First-principles data

1. FeSb2Se4 in C2/m, (001) surface, ending in Se over Sb, from the bulk band edges: r²SCAN+rVV10 CBM depth below vacuum 3.9 eV
2. monoclinic Cs3AlP2 in P2_1/c, (100) face, Cs termination above Cs and Cs, from the bulk band edges: HSE06 CBM depth below vacuum 0.3 eV
3. trigonal SrCd2As2 in P-3m1, (10-12) face, a half layer of Sr termination above Cd, from the bulk band edges: r²SCAN+rVV10 CBM depth below vacuum 2.8 eV
4. LuRu3O9 in P21/m, (010) surface, ending in 0.5 O (out of LuO3) over 2 O, from the bulk band edges: HSE06 CBM depth below vacuum 5.4 eV